Simulation summary

Compound; Space group; Case; Method; Remark; Result
tau-Ni₂₃B₆; -; -; rev-vdW-DF2; not checked against measurements; "formation free energy at 200 °C including harmonic vibrational contributions -0.203 eV per atom; formation free energy at 300 °C including harmonic vibrational contributions -0.205 eV per atom; formation free energy at 400 °C including harmonic vibrational contributions -0.207 eV per atom"
amorphous Al2O3 with 7.2 OH per nm²; -; reaction Mo(MeCp)(CO)2(NO) → Mo(MeCp)(CO)(NO)* + CO (Mo(MeCp)(CO)2(NO) = dicarbonyl(methylcyclopentadienyl)(nitrosyl)molybdenum), 1.11 nm² cell, gas at 10 Pa; transition-state theory on rev-vdW-DF2//r2SCAN+rVV10; "this method missed its lab check on sticking probabilities; one patch of a glass that a learned potential made; the slab has a lower form"; "log10 of the site-normalized net reaction rate in s⁻¹ at 150 °C, with competing channels neglected -7.6; log10 of the site-normalized net reaction rate in s⁻¹ at 250 °C, with competing channels neglected -6.6; log10 of the site-normalized net reaction rate in s⁻¹ at 350 °C, with competing channels neglected -6.0; log10 of the site-normalized net reaction rate in s⁻¹ at 450 °C, with competing channels neglected -5.5"
H interstitial at the Σ5 (310)[001] symmetric tilt grain boundary in CsCl-type IrAl; -; one solute atom per 0.85 nm²; GGA-PBEsol; not checked against measurements; E_seg,min (bulk interstitial reference in IrAl, negative = bound) -1.53 eV
AlN (aluminum nitride); P6₃mc, hexagonal; 1/3[-12-10](10-10) slip, between atomic planes 1.79 Å apart, with 10×10²⁰ free holes per cm³; HSE06 on r2SCAN geometries; "not checked against measurements; the cell has little or no gap"; unstable stacking energy, atoms relaxed only perpendicular to the fault plane 2694 mJ/m²
amorphous MoO₃ with an OH density of 4.1 nm⁻², as a model of native Mo oxide; -; reaction Mo(NtBu)2(NMe2)2 → Mo(NtBu)2(NMe2)* + NMe2* (Mo(NtBu)2(NMe2)2 = bis(tert-butylimido)bis(dimethylamido)molybdenum), 1.46 nm² cell, gas at 10 Pa; transition-state theory on rev-vdW-DF2//r2SCAN+rVV10; "this method missed its lab check on sticking probabilities; an electron probably moves on adsorption; from a constrained structure, not a true saddle; one patch of a glass that a learned potential made; the adsorbed molecule is an ion; the product can fall back, so it assumes a further step that takes 1 s; with estimated vibrations"; "log10 of the site-normalized net reaction rate in s⁻¹ at 150 °C, with competing channels neglected -1.5; log10 of the site-normalized net reaction rate in s⁻¹ at 250 °C, with competing channels neglected -5.0; log10 of the site-normalized net reaction rate in s⁻¹ at 350 °C, with competing channels neglected -7.3; log10 of the site-normalized net reaction rate in s⁻¹ at 450 °C, with competing channels neglected -9.0"
second intermediate in the aqueous cleavage of the Al-O bond of [Al(OH)3-OSi(OH)3]⁻ (a cluster model of a silicate of Al) by HF; -; "3 further explicit waters, etchant at 1 mol/L, a path on which the metal first binds the new group; at this point: with the bond whole and a new group other than water on the metal"; B3LYP-D4/C-PCM; -; "distance between the central Al and the leaving O 2.127 Å; Al–F bond distance (new bond) 1.780 Å; entering group–reaction centre–leaving group bond angle 180 °"
pristine NiSi(010) in the Pnma setting with b as the smallest lattice parameter; -; "surface Ni atom (bonded to H and 5 Si, and to Ge of the adsorbate; 0.2 Å above the adsorbate-free surface's top heavy atom) beside intact adsorbed GeH4, coverage 0.89 per nm²"; r2SCAN+rVV10; "the thin slab distorts; the surface is metastable, as it has a lower form; partly dissociated, with a bond stretched by over 18%; at best metastable, as a reacted form is lower"; "interatomic distance between bonded Ni and H atoms 1.55 Å; Ni-Si bond length (min) 2.35 Å; longest Ni–Si bond 2.66 Å; Ni–Ge(ads) bond length 2.41 Å"
β-silicon nitride; -; Nᵢ, charge -1, on the N site with 3 Si at 1.73 to 1.74 Å, atom: N with 3 Si at 1.67 to 1.74 Å, 2.3 Å from the defect; HSE06 ΔSCF on r2SCAN geometries; such values missed their lab check; "N 1s core-level shift relative to the same site in the perfect crystal -1.05 eV; N 1s core-level shift with respect to the site-averaged pristine bulk value -1.36 eV"